r²SCAN+rVV10 predicts that atomic Cl adsorbed on 4H-SiC(0001), with one H on each top Si atom (coverage 1.02 per nm², reacted: HCl (with H from the surface, unbound)) (remark: not checked against measurements) has a reactive adsorption energy (against half a free Cl2 molecule) of 0.39 eV.